With r²SCAN, we obtain for tetragonal HfPd<sub>8</sub> (space group No. 139) an E<sub>form</sub> of -0.46 eV atom⁻¹.
With LDA, we obtain for triclinic Ba<sub>2</sub>SrCaS<sub>4</sub> (space group No. 2) (remark: doubtful: it includes the strain energy of another functional's geometry) an E<sub>form</sub> of -2.41 eV atom⁻¹.
With r2SCAN+D3(BJ), we obtain for orthorhombic GeH<sub>3</sub>Cl (space group No. 36) an E<sub>form</sub> of -0.25 eV atom⁻¹.
With PBEsol, we obtain for rhombohedral Ba<sub>2</sub>InAl (space group No. 160) an E<sub>form</sub> of -0.26 eV atom⁻¹.